Within r2SCAN+rVV10, FrCmS2 in No. 166 is found to have an energy of formation of -2.0 eV/atom. Gd2Ta2O7Cl2 in No. 12 was studied in DFT-r2SCAN, where its mean Bader basin volume (Gd) equals 14.3 Å³, its mean Bader basin volume (Ta) equals 9.3 Å³, its mean Bader basin volume (O) equals 12.8 Å³ and its mean Bader basin volume (Cl) equals 24.6 Å³. KBaAmO4 in No. 107 was studied in DFT-r2SCAN, where its quadrupole coupling size (Ba) equals 52.0 MHz and its highest NQR line (Ba) equals 26.0 MHz. Within DFT-r2SCAN, TiCoZnAl in No. 216 is found to have an absorption of a small sphere in water (400 to 700 nm) of 12 μm²/μm³ and an absorption of a small sphere in water (700 to 1350 nm) of 3.2 μm²/μm³. Within DFT-r2SCAN, LiMnIrH6 in No. 216 is found to have an energy above hull of 0.0 meV/atom, a cohesive energy of 3.23 eV/atom, a density of 6.04 g/cm³ and a formation energy with spin-orbit coupling of -0.343 eV/atom. ZrWIr6 in No. 187 was studied in DFT-r2SCAN, where its interband ε2 (0.5 eV) equals 37, its interband ε2 (0.75 eV) equals 34, its interband ε2 (1 eV) equals 29, its interband ε2 (1.25 eV) equals 33, its interband ε2 (1.5 eV) equals 30 and its interband ε2 (2 eV) equals 33. K3Zn2F9 in P-3m1 was studied in DFT-r2SCAN, where its magnetisation equals 0.12 T and its spin polarisation at Fermi level equals -100 %. Within DFT-r2SCAN, La4RhZn in No. 216 (remark: metallic, and in good metals electrons carry most of the heat) is found to have a bulk over shear modulus of 2.92, a longitudinal sound speed of 3.15 km/s, a transverse sound speed of 1.53 km/s, a mean sound speed of 1.71 km/s, a Debye temperature of 166 K and a minimum lattice thermal conductivity of 0.36 W/(m K).